Within rVV10, W4RuRhAg2 [P4/mmm, tetragonal] (superlattice with 1/1 periodicity) (remark: doubtful: it includes the strain energy of another functional's geometry) is found to have an E_f of 0.44 eV per atom. Zr2HfTiSi4 [Pm, monoclinic] (superlattice with 1/1 periodicity) was studied in rev-vdW-DF2, where its average DOS within approximately ±0.4 eV of the Fermi level equals 0.347 states/eV per atom. Within PET-OMat-S (machine-learned potential), NdCo2Cd [Pmma] is found to have an E_f of -0.14 eV per atom. IrAl5 [P4/mmm, tetragonal] was studied in DFT-LDA, where its E_f equals -0.31 eV per atom. Within GGA-PBEsol, HfZrTiAlN [Pmma] (2 + 2 superlattice) is found to have an E_f of -1.04 eV per atom. CuPtCo2O4 [P2/c, monoclinic] (superlattice with 2/2 periodicity) was studied in SCAN, where its average DOS within approximately ±0.4 eV of the Fermi level equals 0.227 states/eV per atom. NiSnBiSb [Pm, monoclinic] (superlattice with 1/1 periodicity) was studied in DFT-LDA, where its average DOS within approximately ±0.4 eV of the Fermi level equals 0.614 states/eV per atom. Within GGA-PBEsol, SrNiRuSiGe [Imm2, orthorhombic] (superlattice with 1/1 periodicity) is found to have an E_f of -0.58 eV per atom. SrInSnH [P3m1, trigonal] was studied in r2SCAN meta-GGA, where its E_f equals -0.49 eV per atom. CuNiZn2Ge [P2/c] (2 + 2 superlattice) was studied in r2SCAN meta-GGA, where its volume per atom equals 13.9 Å³ per atom. Within AM05, ScHfN2 [P4/mmm] is found to have an average DOS within approximately ±0.4 eV of the Fermi level of 0.215 states/eV per atom. Within r2SCAN meta-GGA, V5Pd [P4/mmm] is found to have a volume per atom of 13.6 Å³ per atom. A sheet of BSe (two layers, parallel, Se over Se) was studied in r2SCAN+rVV10, where its electron affinity χ equals 3.00 eV. YbPdPtPb [P4/mmm, tetragonal] (superlattice with 2/2 periodicity) was studied in TASK, where its reflectance at 589 nm equals 69.27 %, its index of refraction at 589 nm equals 2.015, its imaginary refractive index (589 nm) equals 4.140, its index of refraction at 193 nm equals 1.190 and its imaginary refractive index (193 nm) equals 1.756. HfGaSn2 [I4/mmm, tetragonal] was studied in OFR2 (remark: doubtful: it includes the strain energy of another functional's geometry), where its E_f equals -0.08 eV per atom. Within GGA-PBEsol, KInO2 [P63/mmc, hexagonal] is found to have an E_onset (α = 10 μm⁻¹) of 3.483 eV, a reflectance at 589 nm of 13.26 %, an index of refraction at 589 nm of 2.145, an imaginary refractive index (589 nm) of 0.000, an index of refraction at 193 nm of 2.150 and an imaginary refractive index (193 nm) of 0.852.